Calculated properties

Crystal  Case  Theory  Remark  Result
Si(100)-(2×1) surface with one NH2 and one H per dimer (all NH2 on the same side of the dimer row)  etch step (*Si)2(*SiH)Si(NH2) + HF(g) + H2O(g) → (*Si)2(*SiH)SiF + H2O(g) + NH3(g) (HF replacing NH2, with H2O as the proton's relay), 1.18 nm² cell  transition-state theory on HSE06-D3(BJ)//r2SCAN+rVV10 with a ωB97M-V cluster correction  r2SCAN+rVV10 missed its lab check on barriers  log10 of the elementary-step rate constant in s⁻¹ from the adsorbed state at T = 25 °C 2.8; log10 of the elementary-step rate constant in s⁻¹ from the adsorbed state at T = 250 °C 7.0; log10 of the elementary-step rate constant in s⁻¹ from the adsorbed state at T = 600 °C 9.2
amorphous SiO2 with 4.1 OH per nm²  reaction O-H* + O-SiPh(OMe)2* → (O)2SiPh(OMe)* + MeOH (later ligand exchange; following O-H* + SiPh(OMe)3 → O-SiPh(OMe)2* + MeOH; the grafted Si is bonded to one O of the surface), 1.45 nm² cell  transition-state theory on HSE06-D3(BJ)//r2SCAN+rVV10  r2SCAN+rVV10 missed its lab check on barriers; a lower path may exist; may be largely strain; one patch of a glass that a learned potential made  log10 k (k in s⁻¹) at 100 °C -13.3; log10 k (k in s⁻¹) at 200 °C -7.9; log10 k (k in s⁻¹) at 300 °C -4.4; log10 k (k in s⁻¹) at 400 °C -2.0